Simulation summary

Task: estimate the r2SCAN ΔSCF result for a Ga atom (with a share of the trapped electrons; neighbours O at 1.94, 1.95 and 1.97 Å; nearest metal Zn at 2.44 Å; 1.47 Å from the defect) at an O vacancy holding one H (charge -1; as H on metal; the missing O was bonded to 3 In and 1 Ga; nearest metals Ga at 1.5 Å, Zn at 1.9 Å, Ga at 2.2 Å, Zn at 3.2 Å and Ga at 3.3 Å) in amorphous InGaZnO$_4$ (a-InGaZnO$_4$) (remark: not checked against measurements; a learned potential made the glass; metals trap two of the electrons, and in HSE06 such forms are almost never as stable as charge +1; without the cell's charged background, about 0.2 eV higher per unit of positive charge).
Answer: Ga 2p BE shift vs. mean Ga BE of the defect-free film -0.23 eV